Simulation summary

r2SCAN+rVV10 predicts that an F atom (in C2F3O2; bonded to C; accepting an H bond from O; one of 3 alike) of the adsorbed product of the step OH* + CF3COOH → O2CCF3* + H2O on hydroxylated (0001) surface of α-Al2O3 with a bridging OH density of 15.3 nm⁻² (coverage 0.73 per nm²) (remark: the product may have lower forms) has a fluorine–carbon bond length of 1.35 Å, a H···A contact length of the accepted hydrogen bond (D = O) of 2.08 Å and a vertical offset Δz from the highest non-H atom of the pre-adsorption surface of 2.5 Å.